DFT results

Fe$_2$CoPt$_3$ (P4/mmm), Ni$_{\mathrm{Co}}$, 12.5% Ni; r²SCAN; N(E) within ~0.4 eV of E$_F$ 0.682 states/eV per atom; spin polarisation near the Fermi level -58.59 %; net spin magnetisation per cell 75.48 μB; maximum site-projected spin moment 3.283 μB